When the reaction 2 Co(acac)3(g) + 9 Al(CH3)3(g) → Co2Al9(s) + 9/2 CH3CHCH2(g) + 15/2 C2H4(g) + 12 CO(g) + 33/2 CH4(g) (acac: acetylacetonate) is calculated with ωB97M-V with measured sublimation enthalpies and rev-vdW-DF2's formation energy of the solid (remark: this method missed its lab check), the ΔH(298 K) of reaction is 5.37 eV.